Simulation summary

Within r2SCAN-L, ordered Cs0.5Rb1.5Te [P-4m2, no. 115] is found to have a volume per atom of 53 Å³/atom.
Within r2SCAN, MnAgF6 [R-3, no. 148] (remark: doubtful) is found to have a frequency of the lowest Γ-point optical mode (negative values denote imaginary frequencies) of -358.0 cm⁻¹.